crystal  symmetry  system  method  acceptor level of interstitial hydrogen above the valence-band maximum [eV]
BaP3  C2/m  H in an interstitial position  r2SCAN+rVV10, against HSE06's band edges  1.17